crystal & space group & theory & average of the 2 shortest interatomic distances from the Cu site [Å] \\
\hline
K2PdCu2Cl8 & C2/m & DFT-PBEsol & 2.194 \\
PtCuO2 & P2/m & DFT (r2SCAN) & 1.912 \\